Calculated properties

HgZn2Te3 [No. 9]
functional: AMSET (on r²SCAN's bands)
μ_e in the photodiode: 1002.1 cm² V⁻¹ s⁻¹
μ_p in the photodiode: 55.7 cm² V⁻¹ s⁻¹